Simulation summary

Q: What does PBEsol (partly with r²SCAN force constants) + T-matrix and Boltzmann transport give for Y substituting for C in 4H-SiC (space group P63mc) (4H, C(k) site, q = +2, 1 unpaired electron, off-center Y, phonon-carrier scattering neglected, defect concentration 1×10²⁰ cm⁻³, T = 300 K, RTA) (remark: the same calculation in r2SCAN missed its lab check on dopants that give free carriers; the defect's scattering is probably a little low; leaves out scattering by the defect's spin or reorientation; from a small supercell, whose images affect the defect strongly)?
A: The phonon frequency (below which 50% of the heat is carried) is 2.0 THz and the phonon mean free path (below which 50% of the heat is carried) is 1600 nm.